When vacancy-mediated selenium diffusion on the arsenic sublattice in gallium arsenide (GaAs) (zinc-blende, +2 charge state) is calculated with r2SCAN (remark: The guest and the vacancy have formal charges of one sign, so they may repel, and be kept together only by the definition; this method missed its lab check), the barrier to long-range migration in 3D is 2.29 eV.

When the nitrogen vacancy (V_N) in C8H14ClGaN6S2 (space group P-1) (Wyck. 2i, x/a = 0.2, y/b = 0.93, z/c = 0.91) is calculated with DD-RSH-CAM (remark: further charges may be stable), the donor level (+/0) above E_v is 1.16 eV and the donor level (+/0) below E_c is 2.37 eV.